Computed values

formula; space group; method; bulk modulus [GPa]
CoAg₃Zn₄; P4/mmm, #123; MACE-MPA-0 (machine-learned potential); 91
Ti₆CoNi₂Pd₃; Cmmm, #65; PBEsol; 176
Sc₈AgAu₃Hg₂Al₂; Cm, #8; PET-MAD-S 1.6 (machine-learned potential); 86
Zn₃TlInSe₆; R3, #146; PBEsol; 42
ordered BeSiAs₀.₅P₁.₅; Pm, #6; SevenNet-0 (machine-learned potential); 74
Sc₃ZnN; Cmcm, #63; PBEsol; 97
Sn₂SbTe₄; Fdd2, #43; SevenNet-0 (machine-learned potential); 22
Pd5Sn; Cmmm; SevenNet-0 (machine-learned potential); 161
Pd₃Ni; I4/mmm, #139; PBEsol; 205
Ca₂LaBiO₆; R3̄, #148; PBEsol; 111
Pd₂AgZn; P4/mmm, #123; HSE06; 129
Zr2TiV6Mn3; Immm; r²SCAN; 173
ordered Zn₀.₂₅Cd₀.₇₅Se₂; R3̄, #148; PBEsol; 61
Mn3Fe5Co; Imm2; PET-OMat-S (machine-learned potential); 159
Zr₄InGe; P4/mcc, #124; MACE-MPA-0 (machine-learned potential); 93
Ti₆Ni₇; R3̄m, #166; MEAM (force field); 144
ordered HgGe₀.₅Si₀.₅P₂; I4̄, #82; MACE-MPA-0+D3(BJ) (machine-learned potential); 86
Bi₄Se₃O₄; Amm2, #38; SevenNet-l3i5 (machine-learned potential); 75
BaFeN₃; C2/m, #12; PBEsol; 50
CsAg₃Te₂; C2/m, #12; PBEsol; 12
ordered La₂Rh₂In₀.₅Ga₀.₅; C2/m, #12; SevenNet-l3i5 (machine-learned potential); 77
YScAlInN4; P2/m; PET-OMat-S+D3(BJ) (machine-learned potential); 187
BaPbI; R-3m; SevenNet-l3i5+D3(BJ) (machine-learned potential); 13
Ti₃MoCu₂; P4/mmm, #123; PBEsol; 152